Computed values

Calculations on Au₂SbCl (#160) with PBEsol+D4 yield a N(E) within ~0.2 eV of E_F of 0.265 states/eV per atom and an average electron speed at the Fermi level of 6.860 10⁵ m/s.